rhombohedral Bi3 Ge1 La8 Te4 (space group R-3m, #166)
functional: r²SCAN+rVV10
average La Bader charge: 1.54 e
average Ge Bader charge: -1.95 e
average Bi Bader charge: -1.61 e
average Te Bader charge: -1.39 e

cubic Laves phase NpOs<sub>2</sub>
functional: DFT-r2SCAN
CIELAB lightness L*: 83
CIELAB a*: 2
CIELAB b*: 4
metric chroma C*<sub>ab</sub>: 4

Ag1 N1 Zr2 (space group Cmcm)
functional: DFT-r2SCAN
shear modulus G: 68.8 GPa
Young modulus: 178 GPa
lateral contraction ratio ν: 0.30
mass density: 7.78 g/cc
bulk modulus B: 143 GPa
A<sub>U</sub>: 1.0

orthorhombic Ag-Au-Bi compound Ag<sub>5</sub>Au<sub>6</sub>Bi (space group Immm, #71)
functional: DFT-r2SCAN
CIELAB lightness L*: 88
CIELAB a*: -1
CIELAB b*: 11
metric chroma C*<sub>ab</sub>: 11

orthorhombic La-Au-Zn compound LaAu<sub>2</sub>Zn<sub>5</sub> (space group Immm, #71)
functional: DFT-r2SCAN
mean Bader atomic volume of lanthanum: 22.7 Å^3
mean Bader atomic volume of gold: 24.7 Å^3
mean Bader atomic volume of zinc: 15.5 Å^3

EuCuSF (space group P4/nmm)
functional: DFT-r2SCAN
magnetic moment per atom: 1.75 μ_B/atom

tetragonal CePaSe<sub>4</sub> (cerium protactinium selenide) (space group P4/mmm, #123)
functional: r²SCAN+rVV10
magnetic moment per atom: 0.17 μ_B/atom

orthorhombic CrB
functional: DFT-r2SCAN
real part of the relative permittivity at 633 nm: -3.6
imaginary permittivity ε″ at 633 nm: 18

orthorhombic Au2 Na2 S1 Se1 (space group Amm2, #38)
functional: DFT-r2SCAN
c-axis hole effective mass: 0.57 m0
a-axis hole effective mass: 0.77 m0
hole eff. mass (b direction): 1.7 m0

α-RbYW<sub>2</sub>O<sub>8</sub>
functional: DFT-r2SCAN
calculated minimum vertical gap between the valence and conduction bands: 4.09 eV
calculated E<sub>g</sub> (with SOC): 4.06 eV

monoclinic KNaFeBr<sub>4</sub> (potassium sodium iron bromide) (space group P2<sub>1</sub>, #4)
functional: DFT-HSE06
magnitude of the largest Fe magnetic moment within atomic spheres: 3.53 Bohr magnetons

monoclinic Fe<sub>3</sub>Si<sub>4</sub> (iron silicide) (space group C2/m, #12)
functional: DFT-r2SCAN
number of electrons in occupied 3d states per Fe atom: 6.9
mean energy of the filled iron 3d states measured from the Fermi level: -2.59 eV
number of electrons in occupied 3p states per Si atom: 2.8
mean energy of the filled silicon 3p states measured from the Fermi level: -3.99 eV

tetragonal BaCuGaGe<sub>2</sub> (barium copper gallium germanide) (space group I-4m2, #119)
functional: DFT-r2SCAN
Ba-5d N(E<sub>F</sub>) per eV per Ba atom: 0.12
Cu-3d N(E<sub>F</sub>) per eV per Cu atom: 0.075
Ga-4s N(E<sub>F</sub>) per eV per Ga atom: 0.074
Ga-4p N(E<sub>F</sub>) per eV per Ga atom: 0.076
Ge-4s N(E<sub>F</sub>) per eV per Ge atom: 0.021
Ge-4p N(E<sub>F</sub>) per eV per Ge atom: 0.21

rhombohedral SrMg<sub>2</sub>Au<sub>2</sub>Ge<sub>2</sub> (strontium magnesium gold germanide) (space group R-3m, #166)
functional: DFT-r2SCAN
real part of the relative permittivity at 633 nm: 2.8
imaginary permittivity ε″ at 633 nm: 10

orthorhombic Mg-Au-Zn compound Mg<sub>6</sub>Au<sub>5</sub>Zn (space group Immm, #71)
functional: DFT-r2SCAN
CIELAB lightness L*: 95
CIELAB a*: 0.00
CIELAB b*: 0.00
metric chroma C*<sub>ab</sub>: 0.00

monoclinic Au-Sn compound Au<sub>5</sub>Sn<sub>7</sub> (space group C2/m, #12)
functional: DFT-r2SCAN
DOS(E<sub>F</sub>) (with SOC): 0.38 per eV per atom